Compound; Symmetry; System; Theory; Remark; Result
adsorbate-free β-Ga2O3(010); -; top Ga atom (originally bonded to 3 O) carrying 3 Cl and 2 NH3 (the surface has 3 H on its O atoms), in-plane supercell area: 1.37 nm2; r2SCAN+rVV10; "a state may be metastable; the surface is metastable, as it has a lower form"; "Bader atomic charge of Ga 1.82 e; total Bader charge of the ligands -1.64 e; outward shift of the Ga atom 2.28 angstrom; smallest bond length linking the gallium atom to the surface 1.94 angstrom; remaining surface coordination of the Ga atom, ligands excluded 1"
gaseous Mg(OH)⁺; -; singlet, cation of: hydroxomagnesium; ωB97X-D3(BJ); -; Mg–O distance 1.700 angstrom
Sb in place of one Si atom 5.6 Å below the Si-terminated ZrSi2(021) surface; -; axes c < a < b; RPBE on rescaled rev-vdW-DF2 geometries; the same calculation in rev-vdW-DF2 missed its lab check on pure metals; formation energy of substitutional Sb at the Si site relative to SbH3(g) − 3/2 H2(g) and Si(s) 0.32 eV
free pair of neutral potassium and zirconium atoms; -; energy: CM frame, scattering: classical, potential: repulsive part, state: lowest found; scalar-relativistic ωB97M-V; not checked against measurements; "cross section for momentum transfer at an energy of 100 eV 4.29 Å²; cross section for momentum transfer at an energy of 300 eV 2.53 Å²; cross section for momentum transfer at an energy of 1000 eV 1.27 Å²; cross section for momentum transfer at an energy of 3000 eV 0.607 Å²"
rhombohedral lanthanum aluminum oxide; R-3c, no. 167; Al-site As, dopant-favourable growth limit, (Δμ_As, Δμ_Al) = (0, -4.77) eV with respect to the elements; r2SCAN with HSE06 band edges; not checked against measurements; "defect formation energy ΔHD,q (q = +2, EF = EV) -4.06 eV; defect formation energy ΔHD,q (q = +1, EF = EV) 0.07 eV; defect formation energy ΔHD,q (q = 0, EF = EV) 3.42 eV; midgap formation energy 1.26 eV"
gas-phase DEA reaction NbF2Cl3 + e⁻ → NbFCl3 + F⁻; -; -; r2SCAN-D4//ωB97X-D3(BJ); not checked against measurements; thermodynamic energy threshold E_thr at 0 K 1.71 eV
glassy In2O3; -; "In atom (bonded to 6 O; 3.70 Å from the defect) at an O vacancy (charge 0; the missing O was bonded to 3 In; nearest metals In at 1.5 Å, In at 1.8 Å, In at 3.0 Å, In at 3.6 Å and In at 3.7 Å)"; DFT (r2SCAN); "such values missed their lab check, which had only other elements; a learned potential made the glass"; "nuclear quadrupole interaction constant C_Q(¹¹⁵In) 106 MHz; asymmetry parameter η of the electric field gradient tensor 0.50"
gaseous SiH2Cl⁺; -; singlet, cation of: chlorosilyl radical; ωB97X-D3(BJ); -; "harmonic wavenumber of normal mode 1 of 6 in order of increasing frequency 633 cm⁻¹; harmonic wavenumber of normal mode 2 of 6 in order of increasing frequency 692 cm⁻¹; harmonic wavenumber of normal mode 3 of 6 in order of increasing frequency 715 cm⁻¹; harmonic wavenumber of normal mode 4 of 6 in order of increasing frequency 951 cm⁻¹; harmonic wavenumber of normal mode 5 of 6 in order of increasing frequency 2332 cm⁻¹; harmonic wavenumber of normal mode 6 of 6 in order of increasing frequency 2386 cm⁻¹"